crystal & symmetry & method & width of hyperbolic range [eV] & mean interband ε2 from 800 to 2500 nm \\
\hline
NbMo & P4/nmm & r2SCAN & 0.00 & 34 \\
LaPtCuGa$_2$ & P4/nmm & r2SCAN & 0.00 & 37 \\